First-principles data

According to r²SCAN, Y2CoGa8(112) surface in P4/mmm (spin polarization neglected) has a work function of 3.98 eV.
At the r²SCAN level, NaSr2Pd(20-1) surface in C2/m shows a work function of 2.56 eV.
According to r²SCAN, Sc4O(11-1) surface in P2/m has a work function of 3.31 eV.
At the r²SCAN+rVV10 level, hcp lutetium(20-23) surface shows a work function of 3.13 eV. Experiment gives Lu (hcp, P63/mmc) a work function of 3.3 eV.
At the r²SCAN+rVV10 level, the (310) surface of Ta5W in C2/m shows a work function of 4.94 eV.
According to r²SCAN, CrCoGa2(110) surface in Fm-3m has a work function of 4.68 eV.
At the PBEsol level, Sc6GaS4(130) surface in Cmcm shows a work function of 3.23 eV.
At the RPBE level, the (210) surface of In2SbSe in P4/mmm shows a work function of 4.32 eV.
At the r²SCAN level, the (110) surface of Mg2PtGe2 in C2/m shows a work function of 3.54 eV.
According to r²SCAN, Mg2Pt(101) surface in I4/mcm has a work function of 3.89 eV.
At the r²SCAN level, the (610) surface of Pt2Ga in Pmma shows a work function of 5.19 eV.
According to r²SCAN, LiCu2Si(210) surface in Fm-3m has a work function of 3.94 eV.
According to r²SCAN, the (116) surface of ZrGaGe in I41/amd has a work function of 3.97 eV.
According to r²SCAN+rVV10, Te3Se(111) surface in C2/m has a work function of 4.63 eV.
According to r²SCAN, Sc4GaS2(012) surface in Cmcm has a work function of 3.81 eV.
According to r²SCAN, Sc5Sn4(100) surface in Pnma has a work function of 3.70 eV.
At the r²SCAN level, Mg2IrGa3(100) surface in Cmcm shows a work function of 4.34 eV.
At the r²SCAN+rVV10 level, Hf4CN3(01-15) surface in R-3m shows a work function of 3.19 eV.
According to r²SCAN, Zr2Co2Zn(112) surface in Immm has a work function of 4.03 eV.
According to r²SCAN, the (111) surface of RbB6 in Pm-3m has a work function of 3.72 eV.
At the r²SCAN level, La13Ga2(023) surface in P-1 shows a work function of 3.03 eV.
According to r²SCAN, Mo2Ni6P3(150) surface in Pmmn (spin polarization neglected) has a work function of 4.73 eV.
According to r²SCAN, the (10-10) surface of hexagonal Mn5Si3 in P63/mcm has a work function of 4.73 eV.
At the r²SCAN+rVV10 level, CsKSnBi(110) surface in Pbcm shows a work function of 1.74 eV.
According to r²SCAN, Nb3WMo6(10-2) surface in P2_1/m has a work function of 4.49 eV.
At the r²SCAN+rVV10 level, the (110) surface of PdSe in P42/m shows a work function of 5.51 eV.
At the r²SCAN level, the (101) surface of ScIrCu in Imma shows a work function of 3.32 eV.
At the r²SCAN level, Zr4CuP(211) surface in P4/mcc shows a work function of 3.92 eV.
According to r²SCAN, Re2Fe3Al4(20-1) surface in C2/m has a work function of 4.41 eV.
At the r²SCAN level, FePtSb4(110) surface in P2/m shows a work function of 4.83 eV.
At the r²SCAN+rVV10 level, BaCuSb2(101) surface in P4/nmm shows a work function of 4.30 eV.
According to r²SCAN, Pd5PtSi(102) surface in P4/mmm has a work function of 4.88 eV.